Hf4GeC2P (No. 187), Si replacing C, 1 out of 8; HISS; electronic DOS in a window of about ±0.4 eV centered on the Fermi energy: 0.252 states/eV per atom
HfPt5Al (No. 123), neutral Pt antisite on the Hf site, 28-atom supercell; DFT-PBEsol; electronic DOS in a window of about ±0.4 eV centered on the Fermi energy: 0.560 states/eV per atom
Sc3TlB (No. 166); DFT-PBEsol; electronic DOS in a window of about ±0.4 eV centered on the Fermi energy: 0.993 states/eV per atom
Sc2NO (No. 166), Lu replacing Sc, 1 out of 26; optB88-vdW; electronic DOS in a window of about ±0.4 eV centered on the Fermi energy: 0.268 states/eV per atom
CaSn2 (R-3m), In substituting for Sn (6-fold site), 1 in 16; rev-vdW-DF2; electronic DOS in a window of about ±0.4 eV centered on the Fermi energy: 0.165 states/eV per atom
TiRh2Sn (No. 71); optB88-vdW; electronic DOS in a window of about ±0.4 eV centered on the Fermi energy: 0.650 states/eV per atom
manganese aluminum (No. 221); mBEEF; electronic DOS in a window of about ±0.4 eV centered on the Fermi energy: 0.507 states/eV per atom; near-E_F spin polarization: -46.35 %; highest spin moment of any atom: 3.375 μ_B [lab value: MnAl (τ, P4/mmm): ordered moment = 1.94 μB (for Mn)]
La6Pd9Au3Si2Sb10 (P1), middle pair; optB88-vdW; electronic DOS in a window of about ±0.4 eV centered on the Fermi energy: 0.379 states/eV per atom
VTa3NbC5 (No. 160), neutral vacant Ta site (site 2 of 3), 40-atom supercell; r2SCAN+D3(BJ)-ATM+SOC; electronic DOS in a window of about ±0.4 eV centered on the Fermi energy: 0.317 states/eV per atom
TaCo2 (No. 227), Na replacing Co, 1 out of 16; DFT-PBEsol; electronic DOS in a window of about ±0.4 eV centered on the Fermi energy: 1.356 states/eV per atom; total spin moment m_s of the cell: 0.000 μ_B; highest spin moment of any atom: 0.000 μ_B
MnFe6PtNi2 (No. 99), Co replacing Fe (next to 4 Fe and 8 Ni), 8.33% Co doping; DFT-PBEsol (remark: doubtful); electronic DOS in a window of about ±0.4 eV centered on the Fermi energy: 1.045 states/eV per atom; near-E_F spin polarization: -20.61 %; total spin moment m_s of the cell: 27.2 μ_B; highest spin moment of any atom: 2.769 μ_B
Zr2PdSb3 (P-4m2), neutral Pd vacancy, 24-atom cell; DFT (LDA); electronic DOS in a window of about ±0.4 eV centered on the Fermi energy: 0.548 states/eV per atom